Q: What does PBEsol+D3(BJ) give for a (11-20)-oriented surface of RbPbTlBr6 (space group P312, no. 149) (thickness t = 7.5 Å)?
A: The calculated smallest direct gap is 1.822 eV.

Task: estimate the r2SCAN meta-GGA result for a (110)-oriented surface of Co2PdNi2 (space group I4/mmm, no. 139) (thickness t = 3.6 Å).
Answer: mean distance to the nearest neighbour 2.400 Å, distance between the film's outermost nuclei 2.000 Å and shortest distance between two atoms 2.344 Å

Q: What does r2SCAN+SOC give for a Ge-for-Ir substitution (Ge_Ir) in Nb3Ir (space group Pm-3n, no. 223) (1 out of 8)?
A: The density of states within about 0.4 eV of the Fermi level is 0.698 states/eV per atom.

Task: estimate the DFT (PBEsol) result for a (001)-oriented film of Au3Ag6In2 (approximately 10 Å thick, indexed in the ordered unit cell, with Co on the outermost Ag sites).
Answer: work function 4.35 eV

Q: What does vdW-DF-C09 give for RbLiCdSe2 (space group I-4m2, no. 119)?
A: The volume is 26.0 Å³ per atom.

Task: estimate the WC result for a (11-20)-oriented surface of YTlSeTe (space group P-6m2, no. 187) (thickness t = 10.5 Å).
Answer: ionization energy 4.35 eV

Q: What does r2SCAN meta-GGA give for a (100) film of CaIr2GaSi (about 8 Å thick (on the ordered crystal's own axes), with La for the outermost Ca)?
A: The work function is 3.94 eV.

Task: estimate the HSE03 result for a (001)-oriented surface of RuO2 (ruthenium dioxide) (space group C2/m, no. 12) (thickness t = 10.8 Å) (remark: doubtful: it includes the strain energy of another functional's geometry).
Answer: surface energy 1.06 J/m²

Task: estimate the HSE06 hybrid DFT result for a (11-20)-oriented surface of LaRuSbO6 (space group P312, no. 149) (thickness t = 7.9 Å).
Answer: calculated band gap 1.83 eV

Task: estimate the HSE06 hybrid DFT result for a (101)-oriented surface of La9Ga4 (space group I4/m, no. 87) (thickness t = 4.7 Å).
Answer: work function 2.67 eV

Q: What does HSE06 hybrid DFT give for LaMnGe (space group P4/nmm, no. 129) (remark: doubtful: the result may owe much to the strain of another method's geometry)?
A: The density of states within about 0.4 eV of the Fermi level is 0.452 states/eV per atom and the spin polarisation near the Fermi level is -43.29 %.

Q: What does r2SCAN meta-GGA give for a (11-20)-oriented surface of TiSe (titanium monoselenide) (space group P-6m2, no. 187) (thickness t = 10.1 Å)?
A: The mean distance to the nearest neighbour is 2.558 Å, the distance between the film's outermost nuclei is 9.106 Å and the shortest distance between two atoms is 2.518 Å.

Q: What does HSE06 hybrid DFT give for Pd6Ge2As (space group P-62m, no. 189) (remark: doubtful: it includes the strain energy of another functional's geometry)?
A: The formation energy is -0.68 eV per atom.

Q: What does DFT (PBEsol) give for a neutral Ni-on-As antisite (Ni_As) (next to 3 Co and 6 Ni) in CoNiAs (space group P-62m, no. 189) (27-atom host supercell)?
A: The density of states within about 0.4 eV of the Fermi level is 0.988 states/eV per atom, the spin polarisation near the Fermi level is -37.28 %, the net spin moment of the cell is 5.67 μB and the largest spin moment on one atom is 1.166 μB.

Task: estimate the r2SCAN meta-GGA result for the (11-20) surface of HfNb2VN4 (space group P3m1) (4.4 Å film).
Answer: surface energy 2.49 J/m²

Task: estimate the r2SCAN+SOC result for Sc4AsSe4 (space group I4/m, no. 87).
Answer: formation energy -1.83 eV per atom